{"compound": "ordered In₀.₅Ga₀.₅Sb", "space_group": "#156", "method": "PET-MAD-S 1.6 (machine-learned potential)", "bulk modulus [GPa]": 44}
{"compound": "Hf₂ZrTaSi₈", "space_group": "#21", "method": "SevenNet-l3i5 (machine-learned potential)", "bulk modulus [GPa]": 141}
{"compound": "ordered Na₀.₅Li₀.₅NbO₃", "space_group": "#146", "method": "MACE-MPA-0 (machine-learned potential)", "bulk modulus [GPa]": 68}
{"compound": "ordered Sn₀.₅Si₀.₂₅Ge₀.₂₅O₂", "space_group": "#71", "method": "rigid-ion Morse (force field)", "bulk modulus [GPa]": 253}
{"compound": "Co₂CuAg", "space_group": "#187", "method": "MACE-MPA-0 (machine-learned potential)", "bulk modulus [GPa]": 148}
{"compound": "ordered Al₀.₇₅Ga₀.₂₅As", "space_group": "#221", "method": "PET-OMAD-S (machine-learned potential)", "bulk modulus [GPa]": 83}
{"compound": "beta′-MgAg", "method": "PBEsol", "bulk modulus [GPa]": 73, "expt.": "bulk modulus = 67.6 GPa (beta', single crystal, 150 K, from single-crystal elastic constants)"}
{"compound": "HfTiNb2Ge8", "space_group": "C222", "method": "PET-OMat-S (machine-learned potential)", "bulk modulus [GPa]": 126}